Calculated properties

Bi₂GeSe₄ [No. 8] was studied in GLLB-SC, where its computed energy gap equals 0.49 eV.